Calculated properties

Formula	Case	Theory	Remark	Isotropic hyperfine parameter a for In-115 [MHz]	A_min(¹¹⁵In) (hyperfine principal value of smallest magnitude) [MHz]	Second-strongest principal hyperfine coupling to the indium-115 nucleus [MHz]	Principal value of A(¹¹⁵In) with the largest magnitude [MHz]
am-InGaZnO4	In atom (neighbours O at 2.06, 2.14, 2.16, 2.20 and 2.20 Å; H at 2.17 Å; nearest metal Ga at 2.97 Å; 2.17 Å from the defect) at an O vacancy holding one H (charge 0; as H on metal; the missing O was bonded to 3 In and 1 Zn; nearest metals Zn at 1.8 Å, In at 1.9 Å, In at 2.3 Å, In at 2.3 Å and Ga at 3.5 Å)	LAK on r2SCAN geometries	not checked against measurements; a learned potential made the glass; it may ionize in a larger cell; the isotropic part lacks core polarization; this form is never the stable one in HSE06	209	201	202	225